First-principles data

We ran HSE06 on r2SCAN geometries on an O atom (bonded to 2 In, 1 Ga and 1 Zn; to 2 In and 1 Ga without the defect; 3.20 Å from the defect) at interstitial H (charge -1; as H on metal; nearest metals In at 1.8 Å, In at 1.9 Å, Ga at 3.1 Å, Ga at 3.2 Å and Zn at 3.4 Å) in amorphous InGaZnO4 (remark: such values missed their lab check; a learned potential made the glass; usually not the lowest form at this charge; includes a lasting rearrangement of the glass) and found that its quadrupole coupling C_Q of ¹⁷O is 5.15 MHz.